Q: What does PBE give for GaN3Sc2 [No. 156]?
A: The elastic constant C33 is 136.9 GPa, the elastic constant C44 is 64.82 GPa, the Poisson's ratio (Hill average) is 0.337, the longitudinal speed of sound in a polycrystal is 7.054 km/s, the transverse speed of sound in a polycrystal is 3.495 km/s and the elastic Debye temperature is 489.9 K.

Q: What does PBE+D3(BJ) give for GaIn3S2Se2 [No. 156]?
A: The elastic constant C33 is 39.66 GPa, the elastic constant C44 is 9.21 GPa and the hole mass (harmonic mean over directions) is 0.296 m_e.

Measurements on Mg (P63/mmc) find a Poisson's ratio of 0.29 (>99% pure) and a transverse speed of sound of 3163 m/s (293 K). Measurements on Mg (phase not stated) find a longitudinal speed of sound of 5.77 km/s (polycrystal, drawn and annealed) and a Debye temperature of 400 K (low temperature limit).
Task: estimate the PBEsol result for Mg [R-3m].
Answer: elastic constant C33 67.64 GPa, elastic constant C44 18.28 GPa, Poisson's ratio (Hill average) 0.277, longitudinal speed of sound in a polycrystal 5.985 km/s, transverse speed of sound in a polycrystal 3.323 km/s and elastic Debye temperature 390.2 K

Q: What does PBE give for Al5CoMoTi [No. 123]?
A: The elastic constant C33 is 229.1 GPa, the elastic constant C44 is 90.06 GPa and the Poisson's ratio (Hill average) is 0.294.

Task: estimate the r2SCAN result for As2Li5NZr [No. 123].
Answer: elastic constant C33 214.7 GPa, elastic constant C44 37.65 GPa, Poisson's ratio (Hill average) 0.210, longitudinal speed of sound in a polycrystal 6.062 km/s, transverse speed of sound in a polycrystal 3.674 km/s and elastic Debye temperature 487.5 K

Task: estimate the LDA result for Hf2MgO6Zn [No. 146].
Answer: elastic constant C33 243.1 GPa, elastic constant C44 55.98 GPa, Poisson's ratio (Hill average) 0.332, longitudinal speed of sound in a polycrystal 5.744 km/s, transverse speed of sound in a polycrystal 2.881 km/s and elastic Debye temperature 431.9 K

Task: estimate the LDA result for AlAsIn2P2 [No. 156].
Answer: elastic constant C33 137.8 GPa, elastic constant C44 31.43 GPa, Poisson's ratio (Hill average) 0.285, Vickers hardness (empirical estimate) 5.401 GPa, longitudinal speed of sound in a polycrystal 5.126 km/s and transverse speed of sound in a polycrystal 2.809 km/s

Task: estimate the PBEsol result for ScGaN2 [R-3m].
Answer: elastic constant C33 451.2 GPa and elastic constant C44 114.1 GPa